{"compound": "SnSeO4", "space_group": "Pnma, no. 62", "system": "indium replacing tin, substituted fraction x = 1/4", "method": "BLYP", "remark": "doubtful: it includes the strain energy of another functional's geometry", "substitution energy E_sub [eV]": 0.92}
{"compound": "(110) CsKTe3 surface", "space_group": "Cmc21, no. 36", "system": "6.9 Å slab", "method": "DFT-PBE", "valence band maximum below the vacuum level [eV]": 4.28}
{"compound": "Ag10NiPdSn4", "space_group": "Fmm2", "method": "DFT (LDA)", "calculated bandgap energy [eV]": 0.00}
{"compound": "Au2CuSn3", "space_group": "P-3m1, no. 164", "method": "DFT (r2SCAN)", "remark": "doubtful: it includes the strain energy of another functional's geometry", "enthalpy of formation [eV per atom]": -0.10}
{"compound": "orthorhombic BaI2", "space_group": "Pnma", "system": "(001) surface, 16.3 Å film", "method": "DFT-PBE", "valence band maximum below the vacuum level [eV]": 5.95}
{"compound": "(100) TaW2Si6 surface", "space_group": "C2/m, no. 12", "system": "15.8 Å slab", "method": "DFT-PBEsol", "calculated bandgap energy [eV]": 0.00}
{"compound": "(010) ordered In0.2Al0.8As0.8Sb0.2 surface", "space_group": "Imm2, no. 44", "system": "4.1 Å slab", "method": "DFT (LDA)", "conduction band minimum below the vacuum level [eV]": 3.96}
{"compound": "(11-20) CuPt-ordered Ga0.5Al0.5As surface", "system": "6.1 Å slab", "method": "PBE+D3(BJ)", "remark": "doubtful: it includes the strain energy of another functional's geometry", "surface formation energy [J m⁻²]": 0.91}